1. In5PSb4 [R3m], +3% biaxial strain in the (0001) plane, other dimensions held: PBEsol density of states within about 0.2 eV of the Fermi level 0.068 states/eV per atom, energy relative to the unstrained cell 18.55 meV/atom, mean in-plane stress, positive in tension 2.820 GPa
2. Ga2AlNAs2 [No. 8]: PBEsol bulk modulus 90 GPa
3. Hg3STe2 [No. 5]: r2SCAN volume 30.8 Å³ per atom
4. BaAu2Ga [No. 166], in the BaCu2Ga lattice: HSE06 computed band gap 0.00 eV